{"formula": "In5As3O3", "sg": "No. 25", "xc": "PBEsol", "elastic-constant Debye temperature T_D [K]": 199.5}
{"formula": "MoN", "sg": "I4/mmm", "case": "on the lattice of CrN", "xc": "PBEsol+SOC", "D(E) averaged from about 0.4 eV below to about 0.4 eV above E_F [states/eV per atom]": 0.598}
{"formula": "MgMoN2", "sg": "P63/mmc", "case": "+4.5% biaxial strain in the (10-10) plane", "xc": "PBEsol", "remark": "without LO-TO splitting", "ω_max(Γ) [cm⁻¹]": 721}
{"formula": "CsNaMg2Sb2 (cesium sodium magnesium antimonide)", "sg": "No. 164", "xc": "vdW-DF3-opt2", "V/N [A^3/atom]": 31.8}
{"formula": "V8Pt", "sg": "I4/mmm", "xc": "PBEsol", "V/N [A^3/atom]": 13.1}
{"formula": "CsNaPdH2 (cesium sodium palladium hydride)", "sg": "No. 107", "xc": "LMBJ", "computed E_g (direct) [eV]": 1.618}
{"formula": "CsRbIn2Cl6 (cesium rubidium indium chloride)", "sg": "No. 8", "xc": "PBEsol", "elastic-constant Debye temperature T_D [K]": 112.6}
{"formula": "Ti-Ru compound Ti3Ru", "sg": "No. 223", "xc": "PET-OMAD-S (machine-learned potential)", "V/N [A^3/atom]": 15.2}
{"formula": "RhAl3S6 (rhodium aluminum sulfide)", "sg": "No. 148", "case": "[0001] axis strained uniaxially by -0.8%", "xc": "HSE06", "computed E_g (direct) [eV]": 2.186}
{"formula": "ZnBeI3Br", "sg": "No. 1", "xc": "MACE-MPA-0+D3(BJ) (machine-learned potential)", "lowest optical phonon frequency at Γ (imaginary shown as negative) [cm⁻¹]": 46.20}
{"formula": "Ta2Se (tantalum selenide)", "sg": "No. 129", "xc": "r²SCAN+rVV10", "D(E) averaged from about 0.2 eV below to about 0.2 eV above E_F [states/eV per atom]": 0.604}
{"formula": "A15 Fe", "case": "ε_biax = +2.4% in the (001) plane", "experiment": "unstrained Fe (fcc, Fm-3m): ordered moment 0.7 μB (for Fe, metastable fcc phase)", "xc": "mTASK", "D(E) averaged from about 0.2 eV below to about 0.2 eV above E_F [states/eV per atom]": 0.656, "electron spin polarization in an energy window around E_F [%]": -62.50, "maximum local spin moment [Bohr magnetons]": 2.982}
{"formula": "SnTi2Ca2SiO10", "sg": "No. 5", "case": "ε_biax = +2.25% in the (010) plane", "xc": "PBEsol", "elastic strain energy [meV atom⁻¹]": 6.864, "mean in-plane stress σ_∥ (positive = tensile) [GPa]": 3.826}
{"formula": "MgHgS2 (magnesium mercury sulfide)", "sg": "No. 156", "xc": "WC", "formation enthalpy [eV atom⁻¹]": -0.89}
{"formula": "Al4P2AsSb", "sg": "No. 25", "xc": "SCAN", "formation enthalpy [eV atom⁻¹]": -0.53}
{"formula": "Y-Zn compound Y3Zn", "sg": "No. 123", "xc": "r2SCAN", "V/N [A^3/atom]": 28.2}